formula & case & method & remark & band centre of the second-lowest Hf d impurity band in the conduction band above the VBM [eV] & lower edge of the second-lowest Hf d resonance in the conduction band relative to the valence band maximum [eV] & upper edge of the second-lowest hafnium d level in the conduction band above the valence-band maximum [eV] & electron filling of the second-lowest Hf d-derived level in the conduction band [%] & fraction of the second-lowest Hf d conduction-band state localized on Hf [%] \\
\hline
Hf_Ge-doped rutile-type GeO$_{2}$ (P42/mnm) at 2.08% Ge-site occupancy (7.5×10^20 cm^-3) & regularly spaced neutral dopants, constrained to the pristine r2SCAN cell, no SO coupling & TASK on r2SCAN geometries & not checked against measurements & 6.34 & 6.26 & 6.59 & 0.0 & 32 \\